Calculated properties

compound; symmetry; system; theory; remark; result
ReTe2; Pa-3; (001) surface, 9.8 Å film; PBEsol; -; density of states within about 0.2 eV of the Fermi level 0.561 states/eV per atom
Nb5WC3; #156; vanadium dopant on a W site, 1/4 substitution; BEEF-vdW; doubtful: it includes the strain energy of another functional's geometry; substitution energy -0.46 eV